Calculated properties

Task: estimate the r²SCAN ΔSCF on r²SCAN+rVV10 geometries result for an O atom (bonded to C and Hf; one of 4 alike) of intact adsorbed Hf(OiPr)4 on α-cristobalite SiO2(101) with 4.9 Q³ silanols/nm² (at a coverage of 0.61/nm²) (remark: its lab check passed, but had no case like this; at best metastable, as a reacted form is lower).
Answer: core-level O 1s binding energy (from the vacuum level of the adsorbate-free surface, calibrated to one measured line) 536.21 eV, core-level O 1s binding-energy shift (relative to the substrate's own line) -1.77 eV, initial-state part of the O 1s shift (relative to the substrate's own line) -1.11 eV and final-state (screening) part of the O 1s shift (relative to the substrate's own line) -0.66 eV